formula & system & functional & remark & isotropic ¹⁷⁷Hf hyperfine coupling a [MHz] & axial ¹⁷⁷Hf hyperfine coupling b (A∥ = a + 2b) [MHz] \\
\hline
baddeleyite-type HfO$_{2}$ & Ti$_\text{Hf}$ defect, charge -1, spin 1/2, about C1 symmetry, nucleus: Hf with 7 O at 2.07 to 2.26 Å, 3.42 Å from the atom with the most spin & PBEsol on HSE06 geometries & hardly checked against measurements for such a metal; the isotropic part lacks core polarization & 7.84 & -0.20 \\